Ti₄Ta₄TeSe₃ (space group I4mm), same cell size and shape as Hf₄Ta₄TeSe₃ by rVV10 (remark: doubtful) → elastic stiffness coefficient c11 151.3 GPa, elastic stiffness coefficient c12 19.08 GPa, elastic stiffness coefficient c33 25.90 GPa, Poisson's ratio (Voigt–Reuss–Hill average) 0.170, polycrystalline longitudinal elastic wave velocity v_l 2.934 km s⁻¹, elastic Debye temperature θ_D 217.4 K
Pt₃HgIn₂ intermetallic (space group P4/mmm) by PET-MAD-S 1.6 (machine-learned potential) (remark: doubtful: the cell is unstable against strain in DFT) → elastic stiffness coefficient c11 139.4 GPa, elastic stiffness coefficient c12 141.2 GPa, elastic stiffness coefficient c13 125.5 GPa, elastic stiffness coefficient c33 157.6 GPa, elastic stiffness coefficient c44 40.20 GPa
BaSrSn2Cl12 (space group R-3m) by SevenNet-0 (machine-learned potential) → elastic stiffness coefficient c11 6.97 GPa, elastic stiffness coefficient c12 4.31 GPa, elastic stiffness coefficient c13 9.74 GPa, elastic stiffness coefficient c33 51.29 GPa, elastic stiffness coefficient c44 4.70 GPa
NbPt intermetallic (space group Pm3̄m) by DFT-PBEsol (remark: doubtful: the cell is unstable against strain in DFT) → elastic stiffness coefficient c11 91.63 GPa, elastic stiffness coefficient c12 308.7 GPa, elastic stiffness coefficient c44 38.87 GPa
AgAl₃ intermetallic (space group P6₃/mmc), same cell size and shape as RuAl₃ by SevenNet-l3i5 (machine-learned potential) → elastic stiffness coefficient c11 107.3 GPa, elastic stiffness coefficient c12 151.8 GPa, elastic stiffness coefficient c13 86.17 GPa, elastic stiffness coefficient c33 147.5 GPa, elastic stiffness coefficient c44 4.66 GPa
Co₄NiSi₅ (cobalt nickel silicide) (space group P4/m) by SevenNet-l3i5 (machine-learned potential) → elastic stiffness coefficient c11 18.42 GPa, elastic stiffness coefficient c12 362.7 GPa, elastic stiffness coefficient c13 151.4 GPa, elastic stiffness coefficient c33 339.9 GPa, elastic stiffness coefficient c44 49.26 GPa
NiHgC6N6 (space group Fm-3m), on the lattice of NiZnC6N6 by SG4 → elastic stiffness coefficient c11 166.3 GPa, elastic stiffness coefficient c12 65.77 GPa, elastic stiffness coefficient c44 -8.41 GPa
CdLi4As2 (space group R-3m) by PET-OMAD-S (machine-learned potential) → elastic stiffness coefficient c11 71.40 GPa, elastic stiffness coefficient c12 41.12 GPa, elastic stiffness coefficient c13 13.75 GPa, elastic stiffness coefficient c33 88.72 GPa, elastic stiffness coefficient c44 18.79 GPa
CaAl₂Te₄ (calcium aluminum telluride) (space group P4̄2m) by DFT-PBEsol → elastic stiffness coefficient c11 35.57 GPa, elastic stiffness coefficient c12 33.82 GPa, elastic stiffness coefficient c13 17.63 GPa, elastic stiffness coefficient c33 34.77 GPa, elastic stiffness coefficient c44 -2.81 GPa
Nb₂AuAl intermetallic (space group I4/mmm) by PET-MAD-S 1.6 (machine-learned potential) → elastic stiffness coefficient c11 190.4 GPa, elastic stiffness coefficient c12 200.2 GPa, elastic stiffness coefficient c13 126.4 GPa, elastic stiffness coefficient c33 275.1 GPa, elastic stiffness coefficient c44 104.0 GPa
BaTi₂ZrO₆ (barium titanium zirconium oxide) (space group P4/mmm) by SevenNet-0 (machine-learned potential) → elastic stiffness coefficient c11 257.3 GPa, elastic stiffness coefficient c12 131.8 GPa, elastic stiffness coefficient c13 105.9 GPa, elastic stiffness coefficient c33 325.3 GPa, elastic stiffness coefficient c44 -11.22 GPa
Pb₂SnSiAs₄ (space group I4̄2m) by PET-MAD-S 1.6 (machine-learned potential) → elastic stiffness coefficient c11 37.03 GPa, elastic stiffness coefficient c12 37.17 GPa, elastic stiffness coefficient c13 41.91 GPa, elastic stiffness coefficient c33 88.43 GPa, elastic stiffness coefficient c44 -44.41 GPa
NaCrTe2 (space group R-3m), on the lattice of AgCrTe2 by DFT-PBEsol → elastic stiffness coefficient c11 66.64 GPa, elastic stiffness coefficient c12 29.87 GPa, elastic stiffness coefficient c33 165.2 GPa, elastic stiffness coefficient c44 -26.03 GPa, maximum atom-resolved spin moment 2.970 μB
Zr₂Pt₆B (zirconium platinum boride) (space group Fm3̄m) by PET-MAD-S 1.6 (machine-learned potential) (remark: doubtful: the cell is unstable against strain in DFT) → elastic stiffness coefficient c11 267.0 GPa, elastic stiffness coefficient c12 166.7 GPa, elastic stiffness coefficient c44 -72.56 GPa
Ti₅Ru₇ intermetallic (space group P3̄m1) by SevenNet-l3i5 (machine-learned potential) → elastic stiffness coefficient c11 261.9 GPa, elastic stiffness coefficient c12 196.2 GPa, elastic stiffness coefficient c13 162.6 GPa, elastic stiffness coefficient c33 254.7 GPa, elastic stiffness coefficient c44 -0.52 GPa
ScN (scandium nitride) (space group P6̄m2) by SevenNet-l3i5 (machine-learned potential) (remark: doubtful: the cell is unstable against strain in DFT) → elastic stiffness coefficient c11 375.1 GPa, elastic stiffness coefficient c12 180.9 GPa, elastic stiffness coefficient c13 4.54 GPa, elastic stiffness coefficient c33 554.8 GPa, elastic stiffness coefficient c44 -7.54 GPa